At the r²SCAN+D3(BJ) level, Te4As3PI4 (P3m1) (+0.8% uniaxial strain along [1-100]) shows a calculated E_g^dir of 1.156 eV.

At the MACE-MPA-0 (machine-learned potential) level, SbAl2B2As5 (R3m) shows an enthalpy of formation of 0.1 eV/atom.